Computed values

According to r²SCAN+rVV10, the (0001) surface of Nb5S8 in P312 has a work function of 6.18 eV.
At the the study of adsorption in HSE06+D4 (starting from r²SCAN+rVV10's structures) level, the tetragonal Rb4AuS(001) surface in P4/nmm (slab: large) shows an adsorption energy of CO by HSE06+D4 of 0.02 eV.
According to r²SCAN, rhombohedral MgSnO3 in R32 has a net moment of 0.00 μB/atom.
At the GGA-PBEsol level, the (110) surface of ε-Ti2N in P42/mnm shows a work function of 3.61 eV.